Calculations on adsorption structure of F$_{2}$ on bare, non-hydroxylated m-HfO$_{2}$(001) (coverage 0.95 per nm², reacted: split into 2 × F (on Hf), 1 F-F bond opened) with ωB97M-V//r2SCAN+rVV10 (remark: not checked against measurements; the surface is metastable, as it has a lower form) yield a reactive adsorption energy from the gas (negative if exothermic) of -6.67 eV.
Calculations on a P atom (bonded to O and 3 Cl) of intact adsorbed POCl3 on clean (111) surface of copper (coverage = 1.14/nm2) with r2SCAN ΔSCF on r2SCAN+rVV10 geometries (remark: not checked against measurements; at best metastable, as a reacted form is lower) yield a P 2p3/2 CLS after adding the surface's pre-adsorption work function (ref. P bonded to O and 3 Cl in POCl$_{3}$ gas) of -2.45 eV, an initial-state part of the P 2p3/2 shift (relative to P bonded to O and 3 Cl in gaseous POCl3, after adding the adsorbate-free surface's work function) of 1.28 eV and a final-state (screening) part of the P 2p3/2 shift (relative to P bonded to O and 3 Cl in gaseous POCl3, after adding the adsorbate-free surface's work function) of -3.73 eV.
With rev-vdW-DF2, we obtain for an ordered monolayer of the phosphonic acid C6H7O3P (R-PO(OH)2 → RPO3H* + H*, R = phenyl, H* on a surface anion) on clean hexagonal La$_{2}$O$_{3}$(0001) slab (Γ = 3.74 molecules nm⁻², 2/cell) (remark: protons moved, so the layer isn't quite the equation's product; includes a rearrangement of the surface) an average number of bonds formed with the substrate of 6 per molecule and an average length of the bonds between the molecule's oxygen and surface lanthanum of 2.63 Å.
With G0W0@ωB97X-D3(BJ)//ωB97X-D3(BJ), we obtain for gaseous MoSF (name: fluorosulfidomolybdenum) (remark: not checked against measurements) a binding energy of occupied level 7, counted from the highest, with levels of like energy grouped of 11.3 eV, a binding energy of occupied level 8, counted from the highest, with levels of like energy grouped of 11.6 eV, a binding energy of occupied level 9, counted from the highest, with levels of like energy grouped of 14.7 eV, a binding energy of occupied level 10, counted from the highest, with levels of like energy grouped of 14.9 eV, a binding energy of occupied level 11, counted from the highest, with levels of like energy grouped of 15.5 eV and a binding energy of occupied level 12, counted from the highest, with levels of like energy grouped of 20.7 eV.
With r2SCAN on r2SCAN+rVV10 geometries, we obtain for a Mg atom (bonded to 7 C, and to Ge of the surface) of intact adsorbed MgCp2 on bare Ge(100) in the p(2×2) buckled-dimer reconstruction (coverage = 0.78/nm2) (remark: partly dissociated, with a bond stretched by over 18%) a ground-state q$_{Bader}$(Mg) of 1.59 e, a final-state Bader charge of Mg, including the core-hole charge of 1.68 e and an adsorbate Bader electron gain in the core-hole state (overstates charge transfer) of 0.56.
Calculations on Cd$_{\mathrm{Al}}$ in Rh-Al compound RhAl (Pm$\bar{3}$m) with r²SCAN (remark: not checked against measurements) yield a defect formation energy of dissolved Cd, chemical potentials fixed by bulk Cd and bulk Al of 2.09 eV.
Calculations on N transport along the coincidence interface of Mo(110) with TaN(0001) of WC type, Ta-terminated (commensurate 15:14 interface supercell, rotated 0.4°, TaN strained 1.4%/-0.7%) with RPBE (remark: the same calculation in r2SCAN missed its lab check; an idealized interface) yield a segregation energy from the Mo lattice interior, most stable bulk site as reference (negative = stable segregation) of -2.13 eV.
Calculations on the antipolar Pbca phase of Hf$_{0.5}$Zr$_{0.5}$O$_{2}$ with 6.25% of the cations replaced by Al, another 3.12% by Ti and 1.56% of the O atoms removed for charge compensation (0 GPa, Zr$_{15}$Hf$_{14}$Al$_{2}$TiO$_{63}$ quasirandom supercell, single configuration) with GGA-PBEsol (remark: not checked against measurements) yield a shortest cell edge in the pseudocubic setting of 4.987 Å, a pseudocubic lattice parameter b$_{pc}$, with a$_{pc}$ ≤ b$_{pc}$ ≤ c$_{pc}$ of 5.026 Å and a longest edge of the pseudocubic cell of 5.201 Å.